Computed values

HSE06 predicts that the (101) Mg2Pt surface in I4/mcm, #140 (18.9 Å thin film) (remark: doubtful: it includes the strain energy of another functional's geometry) has a surface energy of 1.20 J/m².
EAM (force field) predicts that the (110) surface of Fe3Ni4 in Immm (10.1 Å film) has a surface energy of 1.69 J/m².
SevenNet-l3i5 (machine-learned potential) predicts that the (001) surface plane of Tl2CO3 (thallium(I) carbonate) in C2/m, #12 (6.4 Å thin film) has a surface energy of 0.08 J/m².
PBEsol gives the (001) SrMgGe surface in Pnma, #62 (12.7 Å thin film) a surface energy of 0.79 J/m².